GaZn3ScS6 (No. 160) | DFT (PBEsol) | energy of formation: -1.00 eV per atom